(0 2 -3)-oriented Gd8MnAl7O24 surface (P-1, triclinic) by r2SCAN -> ionization potential (IP) 5.5 eV
LaPdGe2 (Cmcm, orthorhombic) by r2SCAN -> modulus of rigidity (G) 43 GPa, Young's modulus E 112 GPa